Calculated properties

r2SCAN-D4//ωB97X-D3(BJ) gives the gas-phase ion-pair formation e⁻ + SnMe2F → SnMeF⁺ + CH3⁻ + e⁻ (remark: not checked against measurements) a thermochemical onset at 0 K of 9.90 eV. DFT (r2SCAN) gives an O atom (bonded to 3 In and 1 Zn; 2.97 Å from the defect) at an O vacancy (charge 0; the missing O was bonded to 1 In, 1 Ga and 1 Zn; nearest metals Ga at 1.6 Å, In at 1.8 Å, Zn at 1.9 Å, Zn at 3.1 Å and Zn at 3.1 Å) in amorphous InGaZnO4 of low density (5.53 g/cm³) (remark: such values missed their lab check; a learned potential made the glass; includes a lasting rearrangement of the glass) a C_Q(¹⁷O) of 2.81 MHz and an electric field gradient asymmetry parameter of 0.37. RPBE//rev-vdW-DF2 predicts that the surface reaction CH3CH2CH2_ads → CH3CHCH2_ads + H_ads on single-crystal Rh(111) (remark: not checked against measurements) has a surface reaction energy ΔE, each adsorbate in its own cell of -0.39 eV. HSE06 + transition-state theory with a kT/h prefactor predicts that a regular Si-O bond near the interface of HfO2/SiO2 on Si0.75Ge0.25(001) strained to Si (0.5 Å into the amorphous SiO2 from interface 1, the upper (001) face of Si0.75Ge0.25 against SiO2, total charge 0, reaction: Si-O + HF → Si-F + H-O) (remark: one path at one site in one model; may include a change elsewhere in the stack; not checked against measurements) has a log10 of the ZPE-corrected forward rate constant in s⁻¹ at 125 °C of 1.5, a log10 of the ZPE-corrected forward rate constant in s⁻¹ at 400 °C of 6.4, a common logarithm of the zero-point-corrected back-reaction rate in s⁻¹ at 125 °C of 1.5 and a common logarithm of the zero-point-corrected back-reaction rate in s⁻¹ at 400 °C of 6.4.